Computed values

Crystal  Space group  System  Theory  Remark  Result
Hf1 N1  Fm$\bar{3}$m  vacancy-mediated migration of lithium, substitutional on the Hf site, paired with V_Hf  PBEsol on r2SCAN geometries  not checked against measurements  binding energy of the solute–vacancy pair (positive values mean binding) 0.00 eV
polar dissociation of an isolated ZrCl$_2$ molecule to ZrCl⁺ and Cl⁻ by electron impact  -  -  r2SCAN-D4//ωB97X-D3(BJ)  not checked against measurements  thermodynamic threshold (T = 0 K) 8.38 eV
tetragonal (P42/nmc) HfO2 with Al on 18.8% of the cation sites and compensating vacancies on 4.69% of the O sites  -  stress-free, one quasi-random Hf26Al6O61 cell  r2SCAN+rVV10  not checked against measurements; the tetragonal cell is distorted, and is tetragonal only on average  smallest pseudocubic lattice constant 4.980 Å; intermediate axis length of the pseudocubic unit cell 5.036 Å; length of the longest pseudocubic cell edge 5.137 Å
TiN(111) with a full layer of O in place of the next N layer, with adsorbed CF$_3$COOH  -  coverage 1.08 per nm², reacted: split into C2O2F3 (on Ti) and H (on O), 1 O-H bond opened  r2SCAN+rVV10  not checked against measurements; an idealized termination; other products may be lower  energy change on reactive adsorption of the gas-phase molecule (negative if exothermic) -1.24 eV
amorphous gallium zinc oxide with an atomic Ga:Zn ratio of 2:1  -  O atom (bonded to 2 Ga and 2 Zn; to 2 Ga and 1 Zn without the defect; 3.64 Å from the defect) at an O vacancy holding one H (charge -1; as H on metal; the missing O was bonded to 2 Ga and 1 Zn; nearest metals Ga at 1.3 Å, Ga at 2.0 Å, Zn at 2.1 Å, Ga at 3.1 Å and Ga at 3.3 Å)  r2SCAN  such values missed their lab check; a learned potential made the glass; metals trap two of the electrons, and in HSE06 such forms are almost never as stable as charge +1  ¹⁷O quadrupolar coupling constant C_Q 3.01 MHz; quadrupolar asymmetry 0.32
4H-SiC  P6$_3$mc  substitutional chlorine on the carbon site adjacent to interstitial oxygen, 4H polytype, charge -1, Cs symmetry, local vibrational mode: the only one found about its light atoms  r2SCAN  further local modes may be missing  proportion of the vibrational mode's kinetic energy localised on the oxygen of the defect 0.41; fractional contribution of a nearby carbon atom to the kinetic energy of the mode (greater of 2 such contributions) 0.24; modal KE fraction (nearby C, lower value of 2) 0.22; fraction of the mode's kinetic energy on a Si atom 1.69 Å from the defect's O atom 0.03; fraction of the mode's kinetic energy on a Si atom 1.70 Å from the defect's O atom 0.03; inclination to the c axis of the motion of the oxygen atom in the defect 90 degrees
body-centered cubic Mo  -  substitutional aluminum dopant adjacent to a single vacancy, in the lowest-lying minimum on its diffusion path  RPBE  a rival form or path lies close; the same calculation in PBEsol missed its lab check  defect relaxation volume -6.5 Å^3
gas-phase ion-pair formation e⁻ + MoCl(OMe) → Mo(OMe)⁺ + Cl⁻ + e⁻  -  -  ωB97M-V//ωB97X-D3(BJ)  not checked against measurements  thermodynamic threshold (T = 0 K) 7.86 eV
the gas-phase dissociative ionization e⁻ + RuS → Ru + S⁺ + 2 e⁻  -  -  ωB97M-V//ωB97X-D3(BJ)  not checked against measurements; an atom's spin-orbit lowering may be too small  thermodynamic threshold (T = 0 K) 14.31 eV
one Au atom on free-standing monolayer 1H-WSe2 with one Se vacancy in the upper face  -  where it lands from above  r2SCAN+rVV10  this method missed its lab check  out-of-plane position relative to the sheet centre plane 1.87 Å
O-deficient site (V_O) with added N close to the a-HfO$_2$/a-InGaZn$_4$O$_7$ interface  -  0.2 Å from interface 1 on the amorphous HfO$_2$ side  HSE06  one site in one model; the glass itself may hold the carrier; includes a wider rearrangement of the stack; this method missed its lab check  E(+2/-1) − E$_V$, with E$_V$ of amorphous InGaZn$_4$O$_7$ 2.09 eV; E(+1/-1) − E$_V$, with E$_V$ of amorphous InGaZn$_4$O$_7$ 2.00 eV
dissociative electron capture by Mo(C$_6$H$_6$) in the gas phase to form Mo⁻ and C$_6$H$_6$  -  -  B2GP-PLYP-D3(BJ)//ωB97X-D3(BJ)  not checked against measurements  thermodynamic threshold (T = 0 K) 0.99 eV
Al1 Zr1  Cmcm  zirconium interstitial  r2SCAN  this method missed its lab check on diffusion in compounds; its lowest form is Zr on Al's site plus Al interstitial  E$_m$ along c 0.93 eV; defect formation energy plus migration barrier along the c axis, stoichiometric crystal at 300 °C 4.53 eV; E$_m$ (∥ c) from the lowest metastable minimum on the path 0.63 eV
amorphous gallium zinc oxide with an atomic Ga:Zn ratio of 1:1  -  O atom (bonded to 3 Ga at 1.82 to 1.88 Å), quenched sample no. 2, free of defects  LAK on r2SCAN geometries  such values missed their lab check; a learned potential made the glass  ¹⁷O quadrupolar coupling constant C_Q 5.67 MHz
a-InGaZnO$_4$ (cooling rate 3 K/ps)  -  O atom (bonded to 3 In and 1 Ga; to 2 In and 1 Ga without the defect; 2.58 Å from the defect) at an O vacancy holding one H (charge +1; as H on metal; the missing O was bonded to 2 Ga and 1 Zn; nearest metals Ga at 1.8 Å, Ga at 2.0 Å, Zn at 2.7 Å, Zn at 2.9 Å and Zn at 3.2 Å)  HSE06 on r2SCAN geometries  such values missed their lab check; a learned potential made the glass  ¹⁷O quadrupolar coupling constant C_Q 3.48 MHz
Al on the Ru site at the coincidence interface between RuAl(110) and Si-terminated 3C-SiC(111)  -  substituting on the most compressed Ru site, one antisite atom per 1.64 nm², matched at 13:20 surface cells, rotated by 16.1°, SiC strained by 0.8% and -1.3%  r2SCAN  not checked against measurements; an idealized interface, with no sites tried inside the SiC; the host has moments that may be an artifact  solute binding energy relative to a substitutional site in bulk RuAl, negative if bound 0.22 eV
reaction Ni(iPr-dad)* → Ni* + iPr-dad* on Ni(111)  -  iPr-dad: 1,4-diisopropyl-1,4-diazabutadiene  r2SCAN+rVV10//rev-vdW-DF2  this method puts whole depositions too far uphill  reaction energy with each species adsorbed separately 0.24 eV
reaction 4 [Al(N(CH3)2)3]2(g) + RuCl2(CO)3(g) → RuAl6(s) + 2 AlCl(g) + 12 HN(CH3)2(g) + 12 CH3NCH2(g) + 3 CO(g)  -  -  ωB97M-V with measured sublimation enthalpies and rev-vdW-DF2's formation energy of the solid  this method missed its lab check  change in enthalpy on reaction, ΔH, at 298 K 28.60 eV
reaction Rh(EtCp)(cod)* → Rh(EtCp)* + cod* on Rh(111)  -  cod: 1,5-cyclooctadiene  harmonic transition-state theory on RPBE//rev-vdW-DF2  DFT didn't follow the whole path  log10 of the backward rate constant in site⁻¹ s⁻¹ at 300 °C and unit coverages -7.6; log10 of the reactive sticking coefficient at 300 °C -23.1
amorphous Al$_2$O$_3$ surface with an OH density of 7.2 nm⁻²  -  reaction O-H* + MoO2Cl2 → O-MoO2Cl* + HCl at a full inhibitor layer of methanesulfonic acid (bound by MeSO3H + OH* → CH3SO3* + H2O; 3.6 per nm²), A = 1.11 nm², P = 10 Pa  transition-state theory on ωB97M-V//r2SCAN+rVV10  not checked against measurements; one patch of a glass that a learned potential made; the slab has a lower form; with estimated vibrations  log10 of the rate constant from the adsorbed state in s⁻¹ at 400 °C -2.0
amorphous indium zinc oxide with an atomic In:Zn ratio of 5:1  -  In atom (bonded to 6 O; 2.61 Å from the defect) at interstitial H (charge +1; as a hydroxyl; nearest metals In at 2.4 Å, Zn at 2.5 Å, In at 2.6 Å, Zn at 2.9 Å and In at 3.2 Å)  r2SCAN  such values missed their lab check, which had only other elements; a learned potential made the glass  C_Q(¹¹⁵In) 115 MHz; quadrupolar asymmetry 0.81
CF$_2$(ads) on Si$_{0.5}$Ge$_{0.5}$(100)-(2×1)-H, with two H per dimer, one on each atom  -  coverage 0.82 per nm², reacted: its C on 1 Ge and 1 Si, inserted into a surface bond, and in the surface 1 Ge-Si bond opened  RPBE-D3//r2SCAN+rVV10  not checked against measurements; one random arrangement of the alloy; other products may be lower  energy change on reactive adsorption of the gas-phase molecule (negative if exothermic) -2.00 eV
the gas-phase ion-pair formation e⁻ + P(OMe)2 → P(OMe)⁺ + OCH3⁻ + e⁻  -  -  ωB97M-V//ωB97X-D3(BJ)  not checked against measurements  thermodynamic threshold (T = 0 K) 9.95 eV
isolated AlN(0001) slab of 6 cation planes built from the P6_3mc wurtzite phase  -  2×2 supercell, 2 F⁻ adsorbed on the positive surface and as many H⁺ on the negative surface per 33 Å² cell  r2SCAN on r2SCAN+rVV10 geometries  not checked against measurements; sensitive to the arrangement of H  vacuum level offset ΔE$_{vac}$ (positive polar face minus negative polar face) 0.48 eV
free-standing (110) film of 5 cation layers cut from zinc blende (F-43m) ZnO  -  indices based on a 4.5 × 4.5 × 4.5 Å unit cell, bare surfaces  r2SCAN+rVV10  not checked against measurements  surface excess stress parallel to the cell edge of length 3.21 Å (positive values indicate tension) -1.51 N/m; surface stress component perpendicular to the 3.21 Å axis (positive in tension) -0.07 N/m; shear surface stress along the 3.21 Å cell edge (absolute value) 0.00 N/m
single Ge-for-Si substitution in the terminating Si plane of CoSi$_2$(111)  -  -  r2SCAN+rVV10 on rescaled rev-vdW-DF2 geometries  the same calculation in rev-vdW-DF2 missed its lab check on pure metals; the thin clean slab is slightly more stable with its upper planes slid  formation energy of substitutional Ge on the Si site (referenced to the elemental solids) 0.05 eV; segregation energy E$_{seg}$ with respect to the same type of site at a depth of 6.1 Å (negative if this site is favoured) -0.68 eV
cluster of 5 In atoms on W(110)  -  adsorbed without reacting with the surface  PBEsol  the same calculation in r2SCAN+rVV10 missed its lab check  energy of the heaped or upright form less the flat-lying form 0.91 eV
gaseous Ru(PhEt)(dmbd)  -  name: (2,3-dimethylbutadiene)(ethylbenzene)ruthenium  binary-encounter-Bethe (BEB) theory on Hartree-Fock orbitals with an ωB97M-V threshold  not checked against measurements; Hartree-Fock's electronic state may differ from DFT's  maximum total ionisation cross section by electron impact 38.8 Å²; position of the maximum in the electron ionisation cross-section 74 eV
monoclinic (P21/c) ZrO2  -  clamped to the polar phase's (101) plane at -2% biaxial strain, in its own lowest orientation  r2SCAN+rVV10  the monoclinic phase is strongly distorted  cell angle beta 95.7 degrees; volume per cation 35.22 Å^3; mean in-plane stress (tensile positive) -1.0 GPa
the reaction CH3N* → CH2N* + H* on Ni-terminated δ-Ni2Si(100) (axes b < a < c)  -  -  r2SCAN+rVV10//rev-vdW-DF2  not checked against measurements  reaction energy with each species adsorbed separately 0.29 eV
Si-Si bond oxidation in an aqueous medium with HO$_2$⁻ as the oxidant (silicon represented by a SiF$_3$-Si(SiH$_3$)$_3$ cluster)  -  1 M etchant, +3 explicit H2O, multi-step oxidation  LC-ωPBE-D3(BJ)/SMD//B3LYP-D4  this method missed its lab check; no saddle was found, so a constrained structure stands in for it  Gibbs energy of activation Δ‡G for TS1 measured from the isolated reactants (formation of the Si-O bond, 25 °C) 24.6 kJ/mol
AsGaIn≡As• centre near the interface of Al$_2$O$_3$ on As-terminated In$_{0.5}$Ga$_{0.5}$As(001)  -  1.3 Å into the In0.5Ga0.5As from interface 2, the lower As-terminated (001) face of In0.5Ga0.5As against Al2O3, Fermi level at the VBM of In0.5Ga0.5As, against H2 molecules  HISS  one site in one model; the defect moves or rebonds away from this site; not checked against measurements  E^f (q = +1), H-passivated site as reference 0.73 eV